DFT results

HSE06 run on titanium germanide (Ti3Ge) (Pm-3n), V_Ti⁰ defect, germanium-rich, 32 atoms/cell (remark: doubtful: it includes the strain energy of another functional's geometry) finished: energy of formation = 0.58 eV
vdW-DF2 run on barium rhodium bismuth oxide (BaRhBiO6) (P312), Rh_i⁰ defect, 27-atom cell, μ_i = μ_i(pure element) (remark: doubtful: it includes the strain energy of another functional's geometry) finished: energy of formation = -2.19 eV
r2SCAN+SOC run on Y-Pd-Cu-Ga compound Y2Pd4CuGa3 (P-4m2), Cu_Ga⁰ defect (5-fold site), 40-atom cell, μ_i = μ_i(pure element) (remark: doubtful: it includes the strain energy of another functional's geometry) finished: energy of formation = 1.23 eV
r2SCAN+D3(BJ) run on TaMo3S7Se (P3m1), Se_S⁰ defect (site 3 of 7), 48-atom cell, μ_i = μ_i(pure element) finished: energy of formation = 0.65 eV
r2SCAN run on In-Cu-Au-Sn compound In2CuAu3Sn3 (P3m1), Au_In⁰ defect (4-fold site), 36-atom cell, μ_i = μ_i(pure element) (remark: doubtful) finished: energy of formation = 0.51 eV
LDA run on Mg2Zn4S5Se (Cm), Cu_i⁰ defect, 36-atom cell, μ_i = μ_i(pure element) (remark: doubtful: it includes the strain energy of another functional's geometry) finished: energy of formation = 2.48 eV
HSE06 run on iridium nickel germanide (IrNiGe2) (Pmc21), V_Ge⁰ defect (next to 2 Ge, 4 Ir and 2 Ni), 32-atom cell, μ_i = μ_i(pure element) (remark: doubtful: it includes the strain energy of another functional's geometry) finished: energy of formation = 3.22 eV
r2SCAN+rVV10 run on Ta2WMoSe8 (P1), neutral W-on-Se antisite (site 5 of 8), 24-atom cell, from the pure elements finished: energy of formation = 4.69 eV
OFR2 run on Ti-W-Pt-Al compound TiWPt2Al4 (Pmm2), V_Al⁰ defect (site 2 of 4), 32-atom cell, μ_i = μ_i(pure element) (remark: doubtful: it includes the strain energy of another functional's geometry) finished: energy of formation = 2.36 eV
HSE06 run on Sr3Mg3Ga8 (C2/m), neutral Mg-on-Sr antisite (site 1 of 2), 28-atom cell, from the pure elements (remark: doubtful: it includes the strain energy of another functional's geometry) finished: energy of formation = 1.92 eV
PET-OMat-S (machine-learned potential) run on Ta2W2SSe7 (Pm), V_Se⁰ defect (site 7 of 7), 24-atom cell, μ_i = μ_i(pure element) (remark: doubtful: it includes the strain energy of another functional's geometry) finished: energy of formation = 3.31 eV
r2SCAN+SOC run on zirconium tantalum tungsten carbide (Zr3TaWC5) (Cm), Ta_Zr⁰ defect (site 3 of 3), 30-atom cell, μ_i = μ_i(pure element) (remark: doubtful: it includes the strain energy of another functional's geometry) finished: energy of formation = 0.57 eV
r2SCAN run on Ga5Al3N4P4 (R3m), Ga_Al⁰ defect (next to 3 N and 1 P), 48-atom cell, μ_i = μ_i(pure element) finished: energy of formation = 1.16 eV
PBEsol run on TiMo2SiC4 (P3m1), O_i⁰ defect, 32-atom cell, μ_i = μ_i(pure element) finished: energy of formation = -1.53 eV
BLYP run on tantalum tungsten vanadium carbide (Ta2WV3C6) (C2/m), Ta_V⁰ defect (site 2 of 2), 24-atom cell, μ_i = μ_i(pure element) (remark: doubtful: it includes the strain energy of another functional's geometry) finished: energy of formation = 0.23 eV
HSE06 run on tungsten boride (W3B2) (P4/mbm), V_W⁰ defect (6-fold site), tungsten-rich, 30 atoms/cell (remark: doubtful: it includes the strain energy of another functional's geometry) finished: energy of formation = 1.95 eV